DFT results

Compound  Symmetry  Case  Functional  Remark  Result
In  Im-3m  -  DFT-r2SCAN  -  density of states within about 0.2 eV of the Fermi energy 0.455 states/eV per atom; mean Fermi speed 15.64 10⁵ m/s; elastic constant C11 38.10 GPa; elastic constant C12 45.36 GPa; elastic constant C44 6.16 GPa
Ca₃Pb  Pm3̄m  uniaxial strain ε = +1.6% along [001]  DFT-PBE  -  atomic volume 33.1 A^3/atom
NiSe  R3̄m  -  LAK  -  magnetic moment 0.00 μ_B/atom
AsTe  Fm3̄m  (001)-plane biaxial strain: +1%, cell clamped out of plane  rev-vdW-DF2  without LO-TO splitting  maximum zone-center phonon frequency (no LO-TO splitting) 129 cm⁻¹
Ga₄InP₄As  R3m  -  PET-MAD-S 1.6 (machine-learned potential)  -  lowest optical-branch frequency at the BZ center (negative for an imaginary mode) 46.39 cm⁻¹
SiWO₅  I4mm  fixed GeWO₅ cell  DFT-r2SCAN  -  computed direct band gap 1.949 eV
Na₃Fe₂ZnF₉  P4/mmm  -  DFT-r2SCAN  -  magnetic moment 0.00 μ_B/atom
elpasolite Cs2LiYCl6  Fm-3m  +2% uniaxial strain along [110]  DFT (LDA)  -  CBM effective mass 1.37 m_0